| formula | symmetry | case | method | result | experimental value |
|---|---|---|---|---|---|
| LiAg2H6 | P321 | - | r2SCAN+D3(BJ) | density of electronic states g(E) within roughly 0.2 eV on either side of the Fermi level 0.112 states/eV per atom | - |
| ordered Pd2Ge0.5Si0.5 | P-6m2 | under 2.5 GPa | AM05 | density of electronic states g(E) within roughly 0.2 eV on either side of the Fermi level 0.464 states/eV per atom | - |
| alpha-diplatinum silicide | - | under 2.5 GPa | DFT-r2SCAN | density of electronic states g(E) within roughly 0.2 eV on either side of the Fermi level 0.236 states/eV per atom; mean Fermi velocity ⟨vF⟩ 11.07 10⁵ m/s | - |
| La2Mn2O3Se2 | I4/mmm | non-spin-polarized | DFT-PBE | density of electronic states g(E) within roughly 0.2 eV on either side of the Fermi level 0.925 states/eV per atom; energy difference ΔE with respect to the ferromagnetically initialised state 1007 meV per Mn atom | - |
| NbVO4 | Cmmm | uniaxial ε_[001] = +2.25%, ε⊥ = 0 | DFT-r2SCAN | density of electronic states g(E) within roughly 0.2 eV on either side of the Fermi level 0.218 states/eV per atom; spin polarization P close to the Fermi level 92.90 %; largest single-site spin moment (m_max) 1.807 μ_B; elastic strain energy 3.230 meV/atom; stress along the uniaxial loading direction (positive for tension) 3.734 GPa | - |
| NiFe | C2/m | - | LAK | density of electronic states g(E) within roughly 0.2 eV on either side of the Fermi level 0.691 states/eV per atom; mean Fermi velocity ⟨vF⟩ 3.843 10⁵ m/s; spin polarization P close to the Fermi level -62.38 %; largest single-site spin moment (m_max) 3.017 μ_B | Fe0.5Ni0.5 (alloy, Fm-3m): ordered moment = 2.6 μB (for Fe, neutron diffraction and magnetometry) |
| KLaSi4 | Pmmm | - | DFT-PBE | density of electronic states g(E) within roughly 0.2 eV on either side of the Fermi level 0.329 states/eV per atom | - |
| PdNi | P-6m2 | - | DFT-PBE | density of electronic states g(E) within roughly 0.2 eV on either side of the Fermi level 2.016 states/eV per atom; mean Fermi velocity ⟨vF⟩ 1.926 10⁵ m/s; spin polarization P close to the Fermi level -84.33 %; largest single-site spin moment (m_max) 0.839 μ_B | - |